First-principles data

Cs2PtI6 (Fm-3m), neutral Pt interstitial, 36-atom cell
functional: DFT-PBEsol
remark: doubtful
net magnetic moment of the simulation cell (spin only): 0.246 Bohr magnetons
maximum spin magnetic moment on a single atom: 0.032 Bohr magnetons

Mo4S7Se (Pm), Bi substituting for Mo (site 3 of 4), 1 in 8
functional: DFT-PBEsol
remark: doubtful
net magnetic moment of the simulation cell (spin only): 0.189 Bohr magnetons
maximum spin magnetic moment on a single atom: 0.057 Bohr magnetons